Computed values

Crystal & Space group & measured & Method & E$_f$ [eV/atom] \\
\hline
GeLiMg & #216 & - & DFT-r2SCAN & -0.2 \\
AsCaCs & #129 & - & r²SCAN+rVV10 & -1.1 \\
PbFCl-type FSY & - & - & DFT-r2SCAN & -3.3 \\
AgAlGeSe$_4$ & #82 & - & r²SCAN+rVV10 & -0.5 \\
ThCr2Si2-type Co$_2$P$_2$Sm & - & - & DFT-r2SCAN & -1.0 \\
BaPr$_2$S$_5$Zn & #140 & - & DFT-r2SCAN & -2.1 \\
Li2CuVS4 & P-42m & - & DFT-r2SCAN & -1.1 \\
BeIr$_2$Si & #225 & - & DFT-r2SCAN & -0.7 \\
InO$_8$Sb$_2$Y & #13 & - & DFT-HSE06 & -2.0 \\
CaCl$_4$Hg & #7 & - & r²SCAN+rVV10 & -1.8 \\
Ca$_3$H$_2$O$_4$ & #166 & - & r²SCAN+rVV10 & -2.6 \\
IKO$_3$ & #114 & IKO3 (P1): formation enthalpy = -126.1 kcal/mol, or -1.094 eV/atom & DFT-r2SCAN & -1.0 \\
Cd$_2$B$_5$O$_9$At·H$_2$O & #1 & - & DFT-r2SCAN & -2.0 \\
HgLiTe$_2$Tl & #119 & - & r²SCAN+rVV10 & -0.5 \\
BaHg$_2$Sb$_2$ & #139 & - & DFT-PBEsol & -0.4 \\
Ba$_3$Nb$_{10}$O$_{20}$ & #10 & - & DFT-r2SCAN & -2.8 \\